Task: estimate the transition-state theory on ωB97M-V//PBE0-D3(BJ) result for the gas-phase reaction SnCl3(OtBu) → SnCl3(OH) + Me2C=CH2 (remark: not checked against measurements).
Answer: log10 of the high-pressure rate constant in s⁻¹ (200 °C) -9.4, log10 of the high-pressure rate constant in s⁻¹ (300 °C) -5.3 and log10 of the high-pressure rate constant in s⁻¹ (400 °C) -2.4

Task: estimate the optB86b-vdW result for a 5-layer stack of BN in Ab Bc Cb Bc Ab stacking (site letters run upward through the stack, cations lowercase and anions uppercase) (remark: not checked against measurements).
Answer: mean electrostatic potential at layer 2's atoms minus layer 1's (from the bottom) 161.2 mV, mean electrostatic potential at layer 3's atoms minus layer 2's (from the bottom) 5.8 mV, mean electrostatic potential at layer 4's atoms minus layer 3's (from the bottom) -5.8 mV and mean electrostatic potential at layer 5's atoms minus layer 4's (from the bottom) -161.2 mV

Task: estimate the CCSD(T)//ωB97X-D3(BJ) result for the gas-phase dissociation CoBr(CO) → Co(CO) + Br (remark: not checked against measurements).
Answer: bond dissociation energy at 0 K 4.07 eV

Q: What does HSE06-D3(BJ)//r2SCAN+rVV10 give for the reaction BCl3 → BCl2* + Cl* (opening one of the surface's Si-O bonds) on dried amorphous SiO2 surface exposing strained Si sites (free OH density 1.4 nm⁻²) (surface cell area 1.45 nm²) (remark: not checked against measurements; one patch of a glass that a learned potential made; the slab has a lower form)?
A: The reaction energy (from the separated reactants to the adsorbed products) is -1.85 eV.

Q: What does RPBE give for an isolated Ir adatom on 1 ML pseudomorphic Cu/Ir(111) (remark: the same calculation in r2SCAN+rVV10 missed its lab check on metal adatoms; the added element's arrangement is assumed)?
A: The adsorption energy from the free atom (negative if bound) is -3.932 eV.

Q: What does r²SCAN give for layered hexagonal (held flat) AlN with Lu on 41.7% of the cation sites (stress-free, one quasi-random Al28Lu20N48 cell) (remark: not checked against measurements)?
A: The energy relative to the wurtzite phase is 136.5 meV per formula unit.

Q: What does PBE0-D3(BJ)//ωB97X-D3(BJ) give for the gas-phase DEA channel Bi(SH) + e⁻ → Bi⁻ + SH (remark: not checked against measurements)?
A: The thermochemical threshold energy at 0 K is 1.24 eV.

Q: What does r2SCAN on r2SCAN+rVV10 geometries give for the reaction Al-N + HF → Al-F + H-N of one molecule with one Al-N bond in glassy AlN (arithmetic mean across 3 typical bonds) (remark: the same calculation in r2SCAN+rVV10 missed its lab check on reaction energies; a learned potential made the glass; the search is unsure in glasses with a metal; many such bonds gave no path; at some sites the attacked bond doesn't fully break)?
A: The reaction energy (from the free gas and the empty glass, negative if favourable) is 0.05 eV.

Task: estimate the LC-ωPBE-D3(BJ)/SMD//B3LYP-D4 result for the aqueous oxidation of the Si-Si bond of SiH(OSiH3)2-SiH3 (a cluster model of silicon's native oxide) by HO2⁻ (3 additional explicit water molecules, 1 M etchant, stepwise oxidation) (remark: this method missed its lab check; no saddle was found, so a constrained structure stands in for it; in ωB97M-V/SMD it lies below a neighboring minimum, so is no barrier from that side).
Answer: Gibbs energy of the first transition state relative to the separated reactants (Si-O forms, 25 °C) 19.7 kJ/mol

Task: estimate the r²SCAN result for an O atom (bonded to 2 Ga; 2.90 Å from the defect) at an O vacancy (charge 0; the missing O was bonded to 1 In, 1 Ga and 1 Zn; nearest metals Ga at 1.5 Å, Zn at 1.7 Å, In at 2.3 Å, Zn at 3.0 Å and Zn at 3.2 Å) in amorphous InGaZnO4 of low density (5.24 g/cm³) (remark: not checked against measurements; a learned potential made the glass; the structure isn't a minimum in HSE06; with the core hole its sign may differ).
Answer: initial-state O 1s binding-energy shift (relative to its element's mean in the defect-free film) -0.56 eV and initial-state O 1s binding-energy shift (relative to the same atom without the defect) 0.17 eV

Task: estimate the r2SCAN+rVV10//PBE0-D3(BJ) result for the gas-phase reaction AlH2I → AlI + H2 (remark: the same calculation in ωB97M-V missed its lab check on main-group barriers).
Answer: activation enthalpy at 298 K (one step) 275.8 kJ/mol

Q: What does harmonic transition-state theory on RPBE//rev-vdW-DF2 give for the reaction Ru(MeCp)* → Ru* + (MeCp)* on Ru(0001) (remark: DFT didn't follow the whole path)?
A: The log10 of the forward rate constant in s⁻¹ (200 °C) is -3.8, the log10 of the forward rate constant in s⁻¹ (300 °C) is -1.1, the log10 of the forward rate constant in s⁻¹ (400 °C) is 0.8 and the log10 of the backward rate constant in s⁻¹ (300 °C, per site at unit coverages) is 5.6.

Q: What does rev-vdW-DF2 give for H2O adsorbed on Al/Ni-terminated NiAl(110) (remark: this method missed its lab check on binding energies)?
A: The harmonic free energy of adsorption at 10 Pa (200 °C) is 0.53 eV, the harmonic free energy of adsorption at 10 Pa (300 °C) is 0.74 eV and the harmonic free energy of adsorption at 10 Pa (400 °C) is 0.95 eV.

Q: What does r²SCAN give for interstitial W in 4H-SiC [P63mc] (net spin 1 μB at charge +3 and 0 μB at charge +2)?
A: The mass-weighted displacement ΔQ between the charge states (+3/+2) is 1.66 amu^½ Å and the largest displacement of an atom between the charge states (+3/+2) is 0.10 Å.

Task: estimate the RPBE//r2SCAN+rVV10 result for the etch step ClF3(g) → ClF (on 1 Pt) + 2 F (each on 1 Pt) (ClF3 breaking its Cl-F bond) on adsorbate-free Pt(111) (1.07 nm² supercell) (remark: not checked against measurements; its electronic state is in doubt).
Answer: reaction energy (from the separated reactants to the product) -1.96 eV

Q: What does CCSD(T)//ωB97X-D3(BJ) give for the reaction GaH(OH2)(g) + e⁻ → Ga(OH2)⁻(g, weakly bound fragment complex) + H(g) (remark: not checked against measurements)?
A: The thermochemical threshold energy at 0 K is 2.42 eV.

Task: estimate the CCSD(T)//ωB97X-D3(BJ) result for the gas-phase dissociative ionization e⁻ + AlCl → Al + Cl⁺ + 2 e⁻ (remark: not checked against measurements).
Answer: thermochemical threshold energy at 0 K 18.07 eV

Q: What does LDA give for wurtzite Al0.67Sc0.33N with 8.33% La on the cation sublattice ((0001) film, +1% biaxial strain, one Al28Sc16La4N48 SQS) (remark: the same calculation in r2SCAN+rVV10 missed its lab check)?
A: The optical permittivity perpendicular to c is 5.96 and the optical permittivity along c is 6.14.

Task: estimate the HSE06 on r2SCAN geometries result for an O atom (bonded to 2 In, 1 Ga and 1 Zn; 3.38 Å from the defect) at an O vacancy holding one H (charge +1; as H on metal; the missing O was bonded to 3 In; nearest metals In at 2.1 Å, In at 2.2 Å, In at 2.4 Å, In at 3.1 Å and In at 3.2 Å) in amorphous In-Ga-Zn oxide (In:Ga:Zn = 4:2:3) (remark: such values missed their lab check; a learned potential made the glass; the sign means little, as η is near 1).
Answer: quadrupole coupling C_Q of ¹⁷O 2.36 MHz

Task: estimate the DD-r2SCAN result for an O vacancy in β-Ga2O3 [C2/m] (O site type: 3 × Ga at mean 1.91 Å, spin polarization 0 μB at q = +2 and 1 μB at q = +1, metastable minimum used for q = +2) (remark: one charge is never the lowest (negative U); one vibration describes it poorly; such values missed their lab check).
Answer: Huang Rhys factor (charge +2, from the geometry of charge +1) 100, effective phonon energy (charge +2, along the +2/+1 configuration coordinate) 16 meV and effective phonon energy (charge +1, along the +2/+1 configuration coordinate) 23 meV

Task: estimate the PBEsol on HSE06 geometries result for a substitutional Ti impurity at the Sn site in tetragonal rutile SnO2 (charge +1, spin 1/2, about C2v symmetry, nucleus: Sn with 6 O at 2.06 to 2.09 Å, 3.73 Å from the atom with the most spin, mean of 2 alike) (remark: the isotropic part lacks core polarization).
Answer: isotropic ¹¹⁹Sn hyperfine coupling a 27.2 MHz and axial ¹¹⁹Sn hyperfine coupling b (A∥ = a + 2b) -0.28 MHz

Q: What does scalar-relativistic CCSD(T) give for the Na + Mg system (two neutral atoms in free space) (lowest-energy state found, with respect to the isolated atoms) (remark: not checked against measurements)?
A: The interaction energy (0.1 Å apart) is 9933.5 eV, the interaction energy (0.125 Å apart) is 6979.9 eV, the interaction energy (0.15 Å apart) is 5165.9 eV, the interaction energy (0.2 Å apart) is 3109.7 eV, the interaction energy (0.25 Å apart) is 1989.6 eV and the interaction energy (0.3 Å apart) is 1320.1 eV.

Task: estimate the r2SCAN ΔSCF on r2SCAN+rVV10 geometries result for an F atom (bonded to Hf, and to Mo of the surface; one of 2 alike) of intact adsorbed HfF4 on Mo(110), with half a layer of O in threefold hollows (2×1) (coverage 0.89 per nm²) (remark: its lab check passed, but had no case like this).
Answer: core-level F 1s binding energy (from the Fermi level, calibrated to one measured line) 684.60 eV

Q: What does HSE06 give for one H sitting in an O vacancy of amorphous In-Ga oxide having In:Ga = 1:5 (remark: a learned potential made the glass; not checked against measurements)?
A: The standard deviation over sites of the reaction energy per H of filling the vacancy from H2 gas (charge 0 when empty and +1 when filled, Fermi level at the conduction band minimum) is 0.37 eV and the standard deviation over sites of the reaction energy per H of filling the vacancy from H2 gas (charge +2 when empty and +1 when filled, Fermi level at the conduction band minimum) is 0.62 eV.

Task: estimate the r2SCAN+rVV10 result for the reaction O-H* + MoOCl4 → O-MoOCl3* + HCl at a full inhibitor layer of ethanol (bound by EtOH + OH* → C2H5O* + H2O; 5.4 per nm²) on amorphous Al2O3 surface with an OH density of 7.2 nm⁻² (surface cell area 1.11 nm²) (remark: not checked against measurements; an unconfirmed saddle; one patch of a glass that a learned potential made; the slab has a lower form).
Answer: transition-state energy (relative to the separated reactants) -0.04 eV, activation barrier (from the adsorbed state) 0.48 eV and shift of the transition-state energy by the inhibitor (inhibited less uninhibited surface, each at its best site) 1.23 eV

Task: estimate the r²SCAN result for P substituting for Mo at the coincidence interface of tetragonal MoSi2(110) with Ti-terminated TiN(111) (most stable site, one solute atom per 0.71 nm², matched at 4:9 surface cells, rotated by 0.1°, TiN strained by 0.9% and 0.6%) (remark: an idealized interface, with no sites tried inside the TiN).
Answer: shortest P-Si distance from the solute 2.28 Å, shortest P-Ti distance from the solute 2.66 Å, shortest P-Mo distance from the solute 2.81 Å, Bader charge of the P solute -1.27 e, Hirshfeld magnetic moment of the P solute 0.00 μB and Voronoi volume of the P solute 14.7 Å³

Task: estimate the PBEsol ΔSCF on r2SCAN+rVV10 geometries result for a surface N atom (bonded to 2 Si, and to Hf of the adsorbate; 1.4 Å below the adsorbate-free surface's top heavy atom) beside the adsorbed product of the step Hf-N-H* + Ti(NMe2)4 → Hf-N-Ti(NMe2)3* + HNMe2 (earlier: HfCl4 binds at N-H and loses Cl as HCl, then NH3 replaces the grafted group's Cl with NH2, releasing HCl (three times)) on β-Si3N4(0001) surface with 6.0 NH2 and 6.0 NH groups per nm² (adsorbate coverage of 0.67 per nm²) (remark: its lab check passed, but had no case like this; the product may have lower forms).
Answer: core-level N 1s binding energy (from the vacuum level of the adsorbate-free surface, calibrated to one measured line) 399.70 eV and core-level N 1s binding-energy shift (relative to the substrate's own line) -0.85 eV

Q: What does ωB97M-V//r2SCAN+rVV10 give for the reaction Y(CH3)* + F* + CH4(g) → Y(CH3)2* + HF(g) at a top Y atom (originally bonded to 8 F) on YF3(010) surface (1.66 nm² supercell) (remark: not checked against measurements)?
A: The reaction energy of the ligand's uptake is 2.95 eV.

Task: estimate the PBEsol ΔSCF on r2SCAN+rVV10 geometries result for a C atom (in C4H12NSi; bonded to 3 H and C; one of 2 alike) of reacted SiH3(NEt2) (split into C4H12NSi (on Co and Si) and H (on Co and Si)) on uncovered (111) face of CoSi2 with a terminal silicon–cobalt–silicon trilayer (adsorbate coverage of 0.91 per nm²) (remark: its lab check passed, but had no case like this; other products may be lower).
Answer: core-level C 1s binding energy (from the Fermi level, calibrated to one measured line) 284.72 eV

Q: What does HSE06 give for O interstitial in amorphous In-Ga-Zn-O (In:Ga:Zn = 1:2:1) (site of a peroxide dumbbell at defect charge 0, one O lying 1.89 Å from Ga and 2.09 Å from Zn, its partner 2.03 Å from Zn and 2.16 Å from In) (remark: a learned potential made the glass; not checked against measurements, and a related check on crystals missed; a single hole may be bound too weakly; one site in one model; a lower form of another sort isn't counted)?
A: The effective correlation energy U is -1.66 eV.

Q: What does scalar-relativistic r2SCAN give for the N + V system (two neutral atoms in free space) (lowest-lying electronic state obtained)?
A: The energy of the next electron configuration found above the lowest (0.4 Å apart) is 0.80 eV, the energy of the next electron configuration found above the lowest (0.45 Å apart) is 0.15 eV, the energy of the next electron configuration found above the lowest (0.5 Å apart) is 0.77 eV, the energy of the next electron configuration found above the lowest (0.6 Å apart) is 0.31 eV, the energy of the next electron configuration found above the lowest (0.7 Å apart) is 0.79 eV and the energy of the next electron configuration found above the lowest (0.8 Å apart) is 0.02 eV.

Q: What does LAK on r2SCAN geometries give for an O atom (neighbours Zn at 1.85 Å (which has 4 O), In at 2.09 Å (5 O), In at 2.19 Å (4 O), Zn at 2.42 Å (4 O); 2.55 Å from the defect) at an O vacancy holding one H (charge +1; as H on metal; the missing O was bonded to 2 In and 1 Zn; nearest metals In at 1.9 Å, In at 2.2 Å, Zn at 3.0 Å, Ga at 3.2 Å and In at 3.7 Å) in amorphous indium gallium zinc oxide with an atomic ratio of In:Ga:Zn = 3:1:1 (remark: such values missed their lab check; a learned potential made the glass; includes a lasting rearrangement of the glass)?
A: The quadrupole coupling C_Q of ¹⁷O is 3.75 MHz and the field-gradient asymmetry η is 0.82.